Simulation summary

| crystal | space group | system | theory | remark | result |
|---|---|---|---|---|---|
| ordered Ge₀.₂₅Si₀.₇₅ | P-4m2, No. 115 | tantalum in an interstitial position, atomically ordered alloy, growth limit most favourable to defect formation, tantalum chemical potential of -1.38 eV measured from the element | r²SCAN with HSE06 band edges | a lower state may be missing; the defect may not keep this charge in a larger cell; not checked against measurements | energy of formation for net charge -2 with the electron chemical potential at the VBM 7.21 eV |
| monoclinic ZrO₂ | - | aluminum in an interstitial position, at the chemical-potential limit giving the lowest formation energy, Δμ(Al) = -0.49 eV (elemental reference) | r²SCAN with HSE06 band edges | a lower state may be missing; not checked against measurements | energy of formation for net charge +3 with the electron chemical potential at the VBM -8.90 eV; energy of formation for net charge +1 with the electron chemical potential at the VBM -0.29 eV; formation energy with the Fermi level at midgap -1.09 eV |
| MgO | Fm-3m | Ba on Mg's site, in the growth that favours it most, with chemical potentials relative to the elements of -4.4 eV for Ba and -4.85 eV for Mg | r²SCAN with HSE06 band edges + a polaron self-interaction correction | not converged with the cell's size; not checked against measurements | energy of formation for net charge +1 with the electron chemical potential at the VBM 4.27 eV |
| hexagonal La₂O₃ | P-3m1, No. 164 | ruthenium in an interstitial position, μ_i = μ_i(pure element) for every species | HSE06 | a lower state may be missing; an unsure finite-size correction; a hybrid suits this metal reservoir poorly; not checked against measurements | energy of formation for net charge +5 with the electron chemical potential at the VBM -6.01 eV |
| hexagonal BN | - | tungsten atom occupying a boron lattice site, under the most favourable growth conditions for the dopant, Δμ_W = 0 eV and Δμ_B = -1.75 eV relative to the elemental phases | r²SCAN+rVV10 with HSE06 band edges | not converged with the cell's size; an unsure finite-size correction; not checked against measurements | energy of formation for net charge +3 with the electron chemical potential at the VBM 2.28 eV; energy of formation for net charge +2 with the electron chemical potential at the VBM 2.08 eV |
| HfO2 | Pca21 | Re on Hf's site, with the pure elements as reservoirs | HSE06 | a hybrid suits this metal reservoir poorly; not checked against measurements | energy of formation for net charge -1 with the electron chemical potential at the VBM 12.24 eV; energy of formation for net charge -2 with the electron chemical potential at the VBM 17.15 eV; energy of formation for net charge -3 with the electron chemical potential at the VBM 22.13 eV |
| 3C-SiC | F-43m | Mn on C's site, in the growth that favours it most, with chemical potentials relative to the elements of -0.66 eV for Mn and -0.46 eV for C | r²SCAN with HSE06 band edges | not checked against measurements | energy of formation for net charge +2 with the electron chemical potential at the VBM 2.69 eV; energy of formation for net charge +1 with the electron chemical potential at the VBM 4.11 eV; energy of formation for net charge 0 with the electron chemical potential at the VBM 6.17 eV; energy of formation for net charge -1 with the electron chemical potential at the VBM 8.78 eV; formation energy with the Fermi level at midgap 4.92 eV |
| β-Si₃N₄ | P6₃/m, No. 176 | phosphorus atom occupying a nitrogen lattice site, 6h site with 3 bonds to Si averaging 1.74 Å, at the point in the growth window where the defect forms most readily, element-referenced μ(P) = -0.11 eV and μ(N) = -2.04 eV | r²SCAN with HSE06 band edges | not converged with the cell's size; not checked against measurements | energy of formation for net charge +2 with the electron chemical potential at the VBM 2.08 eV; energy of formation for net charge +1 with the electron chemical potential at the VBM 2.13 eV; energy of formation for net charge 0 with the electron chemical potential at the VBM 3.09 eV; energy of formation for net charge -1 with the electron chemical potential at the VBM 8.38 eV; energy of formation for net charge -2 with the electron chemical potential at the VBM 13.29 eV; formation energy with the Fermi level at midgap 3.09 eV |